Computed values

With r²SCAN+U, we obtain for BaMnO4 in P212121 a width of the fully spin-polarized energy window below the VBM of 1.38 eV and an energy of the other spin channel's band edge above the conduction band minimum of 0.98 eV. With r²SCAN+rVV10, we obtain for monoclinic La$_3$NSeTe in P2$_1$/m a cell volume per atom of 30.4 Å³ per atom. With HSE06, we obtain for Sr3CaTi4O12 in C2 a calculated electronic band gap of 3.62 eV. With r2SCAN, we obtain for La3Ni2Ga3 in P-62m a ΔE$_f$ of -0.45 eV per atom.